Q: What does r2SCAN+U and HSE06 give for Fe2InSnO6 (P1, no. 1)?
A: The electronic permittivity is 4.71, the ionic permittivity is 9.74, the refractive index is 2.17, the birefringence is 0.046, the reflectance below the gap is 0.136 and the electronic polarisability is 15.2 Å³ per formula unit.